Calculated properties

With PBEsol, we obtain for Na₄Ta₃NbO₁₂ in #229 a formation enthalpy of -2.7 eV atom⁻¹.
Calculations on V₂W₄C₃N₃ in #156 with PET-OMat-S (machine-learned potential) yield a formation enthalpy of -0.4 eV atom⁻¹.